Calculated properties

formula, symmetry, system, measured, functional, remark, result
intermetallic HfAuMg2, F-43m, -, -, LDA, -, calculated band gap 0.00 eV
Rh2FeSb, I4/mmm, -, "Rh2FeSb (phase not stated): saturation moment per atom 0.7 μB (77 K, in 7 kOe)", HISS, -, net moment 0.92 μB per atom
intermetallic HfScCu, P4/nmm, fixed HfTiCu cell, -, r²SCAN, doubtful: two programs disagree under PBEsol, net moment 0.24 μB per atom
aluminum indium niobium oxide AlInNb2O8, P2, -, -, r2SCAN+D3(BJ)-ATM, doubtful, mean electron mass 1.70 electron masses